DFT results

- R-3m Bi2Te3(0001) on Cmcm La3TaO7(110): r2SCAN+rVV10 with HSE06 band edges valence offset (film less substrate) 0.694 eV, conduction offset (film less substrate) -3.97 eV
- BaF2(111) (Fm-3m) deposited on Si(111) (Fd-3m), lattice match 3: r2SCAN+rVV10 with HSE06 band edges valence offset (film less substrate) -5.11 eV, conduction offset (film less substrate) 2.60 eV
- AlP(100) (F-43m) deposited on NdScO3(101) (Pnma), lattice match 3: r2SCAN+rVV10 with HSE06 band edges (remark: 4f levels left out) valence offset (film less substrate) 2.52 eV, conduction offset (film less substrate) -1.33 eV
- CaGa2As2(10-14) (R-3m) deposited on Al2O3(0001) (R-3c): r2SCAN+rVV10 with HSE06 band edges valence offset (film less substrate) 5.43 eV, conduction offset (film less substrate) -2.36 eV
- MgCl2(0001) (P-3m1) deposited on B6P(10-11) (R-3m), lattice match 3: r2SCAN+rVV10 with HSE06 band edges valence offset (film less substrate) -1.73 eV, conduction offset (film less substrate) 2.07 eV
- Si(111) (Fd-3m) deposited on InBr(010) (Cmcm): r2SCAN+rVV10 with HSE06 band edges valence offset (film less substrate) -0.165 eV, conduction offset (film less substrate) -0.355 eV
- OsAl2(001) (I4/mmm) deposited on 6H SiC(10-10): r2SCAN+rVV10 with HSE06 band edges valence offset (film less substrate) 1.31 eV, conduction offset (film less substrate) -0.566 eV
- In2Si2O7(110) (C2/m) deposited on NaErS2(10-11) (R-3m), lattice match 2: r2SCAN+rVV10 with HSE06 band edges (remark: 4f levels left out) valence offset (film less substrate) -2.35 eV, conduction offset (film less substrate) -0.712 eV
- ScAlN2(010) (Pmc2_1) [wurtzite (10-10)] deposited on SrZrN2(10-14) (R-3m): r2SCAN+rVV10 with HSE06 band edges valence offset (film less substrate) -0.580 eV, conduction offset (film less substrate) 2.48 eV
- Si(100) (Fd-3m) deposited on Mg2NF(001) (I4_1/amd): r2SCAN+rVV10 with HSE06 band edges valence offset (film less substrate) 1.93 eV, conduction offset (film less substrate) -0.626 eV
- MgS(100) (Fm-3m) deposited on PbTiO3(100) (P4mm): r2SCAN+rVV10 with HSE06 band edges valence offset (film less substrate) 0.672 eV, conduction offset (film less substrate) 1.65 eV
- Pb2OClF(001) (Cmme) deposited on TiO2(110) (P4_2/mnm): r2SCAN+rVV10 with HSE06 band edges valence offset (film less substrate) 0.112 eV, conduction offset (film less substrate) 0.0742 eV